Calculated properties

[r²SCAN+U] CoRh3O6 (R-3m): ΔE_f = -1.1 eV per atom